AlN(0001), with NH2 on three in four of the top Al atoms and NH3 on the rest, bis(cyclopentadienyl)dimethylhafnium adsorbed, 1.00 nm² cell; ωB97M-V//r²SCAN+rVV10 (remark: not checked against measurements; the polar slab has an unscreened field); molecular adsorption energy (negative if bound): -0.80 eV
Co(CO)₃(NO) adsorbed on hydroxylated α-cristobalite SiO₂(101) with 4.9 single Si–OH groups per nm², molecular adsorption, coverage 0.61 nm⁻²; r²SCAN+rVV10; surface deformation energy: 0.03 eV; distortion energy of the adsorbate, E_dist,ads: 0.01 eV; interaction energy (E_int) of the distorted fragments, adsorbate and surface: -0.57 eV; nonlocal dispersion contribution to the adsorption energy: -0.32 eV
gaseous InCl2(NC4H8), name: dichloro(pyrrolidino)indium; binary-encounter-Bethe (BEB) theory on Hartree-Fock orbitals with an ωB97M-V threshold (remark: not checked against measurements); k_iz (Maxwellian, T_e = 2 eV): 4.7e-16 m³/s; k_iz (Maxwellian, T_e = 3 eV): 3.8e-15 m³/s; k_iz (Maxwellian, T_e = 5 eV): 2.6e-14 m³/s; k_iz (Maxwellian, T_e = 10 eV): 1.4e-13 m³/s
amorphous indium-zinc oxide (1:5 In:Zn), O atom (neighbours Zn at 1.94 Å (which has 3 O), Zn at 2.00 Å (4 O), Zn at 2.00 Å (4 O), Zn at 2.09 Å (4 O); 2.35 Å from the defect) at an O vacancy (charge +2; the missing O was bonded to 4 Zn; nearest metals Zn at 2.0 Å, Zn at 2.4 Å, Zn at 2.4 Å, Zn at 2.5 Å and Zn at 3.2 Å); r2SCAN (remark: such values missed their lab check; a learned potential made the glass; includes a lasting rearrangement of the glass); ¹⁷O NMR quadrupolar coupling parameter C_Q: 2.53 MHz; quadrupole asymmetry parameter η: 0.67
amorphous indium-zinc oxide (1:1 In:Zn), In atom (bonded to 5 O at 2.08 to 2.42 Å), undefected host, quenched structure no. 2; LAK on r²SCAN geometries (remark: such values missed their lab check, which had only other elements; a learned potential made the glass); C_Q(¹¹⁵In): 173 MHz
single Sn-for-Si substitution 0.6 Å under the mixed Co–Si termination of CoSi(100), relaxed Sn position: off-site; rev-vdW-DF2; h_Sn above the clean-surface top atomic plane: 0.81 angstrom; deviation of the tin atom from the regular lattice position: 1.46 angstrom; shortest Sn–Co distance: 2.41 angstrom; shortest Sn–Si distance: 2.80 angstrom; net Bader charge of Sn: 0.36 e; maximal displacement magnitude among host atoms: 0.14 angstrom
clean C54 TiSi₂(001) surface, surface Ti atom (bonded to 8 Si, and to O of the adsorbate; level with the adsorbate-free surface's top heavy atom) beside intact adsorbed MeOH, at a coverage of 0.64/nm²; r²SCAN ΔSCF on r²SCAN+rVV10 geometries (remark: its lab check passed, but had no case like this; the thin slab distorts; the surface is metastable, as it has a lower form); titanium 2p3/2 core-electron binding energy shift (ΔCEBE) from the same level in the substrate: 0.67 eV; Ti 2p3/2 core-level shift excluding final-state screening, relative to the same line of the substrate: 1.03 eV; final-state term of ΔE_B(Ti 2p3/2) relative to the substrate peak: -0.36 eV
O vacancy near the interface of SiO₂ on polar GaN surfaces, Ga-face (0001) GaN/a-SiO₂ interface 1, site 5.8 Å into the SiO₂, bonded to 2 Si, E_F = E_VBM of GaN, μ from O₂ molecules; r2SCAN (remark: one site in one model; includes a wider rearrangement of the stack; not converged with the cell's size; not checked against measurements); defect formation energy in charge state +1: 5.00 eV
five-coordinate site of ScF₃(100), reaction ScCl3* → Sc vacancy + ScCl3(g) at a top Sc atom (originally bonded to 5 F), A = 1.62 nm² per surface cell; ωB97M-V//r²SCAN+rVV10 (remark: not checked against measurements; a state may be metastable; the vacancy's form may be peculiar to r2SCAN+rVV10); etch product desorption energy: 5.29 eV
SiCl₂N(CH₃)₂* → N(CH₃)₂* + SiCl₂* on Si-terminated tetragonal WSi₂(112); RPBE//rev-vdW-DF2 (remark: not checked against measurements); ΔE of reaction with adsorbates at infinite separation: -0.22 eV
gas-phase reaction TiCl3(Me-amd) → TiCl2(Me-amd) + Cl, Me-amd: N,N'-dimethylacetamidinato; ωB97M(2)//PBE0-D3(BJ); bond dissociation energy at 298 K (as an enthalpy): 332.4 kJ mol⁻¹
Ti2Rh in I4/mmm, averaged over orientations, single crystal with fully diffuse surfaces; PBEsol + a Boltzmann size-effect model (remark: not checked against measurements; its bulk resistivity comes from a calculation that missed its lab check); resistivity at 295 K for a film thickness of 5 nm: 24.1 μΩ·cm; resistivity at 295 K for a film thickness of 10 nm: 17.4 μΩ·cm; resistivity at 295 K for a film thickness of 20 nm: 13.7 μΩ·cm; resistivity at 295 K for a film thickness of 50 nm: 11.5 μΩ·cm
pair of neutral He and Cr atoms in vacuum, lowest state found, φ defined by V(r) = (Z_1Z_2e²/4πε_0r)φ(r); scalar-relativistic r²SCAN (remark: not checked against measurements); screening function of the repulsive pair potential at 0.6 Å: 0.0659; screening function of the repulsive pair potential at 0.7 Å: 0.0485; screening function of the repulsive pair potential at 0.8 Å: 0.0355; screening function of the repulsive pair potential at 0.9 Å: 0.0257; screening function of the repulsive pair potential at 1 Å: 0.0185; screening function of the repulsive pair potential at 1.1 Å: 0.0133
gas-phase dissociative ionization e⁻ + TiCl(NMe2) → TiCl + NMe2⁺ + 2 e⁻; B2GP-PLYP-D3(BJ)//ωB97X-D3(BJ) (remark: not checked against measurements; a ground state's spin is unsure; the ion is taken intact, though it has a lower isomer); 0 K thermochemical threshold energy: 12.44 eV
gas-phase dissociation Si(tBu)F2 → Si(tBu)F + F; B2GP-PLYP-D3(BJ)//ωB97X-D3(BJ) (remark: not checked against measurements); bond dissociation energy at 0 K: 5.26 eV
gaseous triazole⁺, doublet, cation of: 1,2,4-triazole; ωB97X-D3(BJ); net charge on each CH group from Hirshfeld population analysis: 0.38 e; lowest Hirshfeld net atomic charge for nitrogen with no bonded hydrogen neighbour: -0.12 e; highest Hirshfeld net atomic charge on one nitrogen with no bonded hydrogen neighbours: 0.04 e; net Hirshfeld charge on the NH fragment: 0.32 e; Hirshfeld spin density on each CH group: 0.29; lowest Hirshfeld spin population on one N atom that bears no H: -0.03